DFT results

With revTPSS, we obtain for Pt4AgZnIn2 (P4/mmm) (remark: doubtful: it includes the strain energy of another functional's geometry) an energy of formation of -0.4 eV/atom. With DFT-PBE, we obtain for C8 Ni6 V7 (P6/m) an energy of formation of 0.1 eV/atom.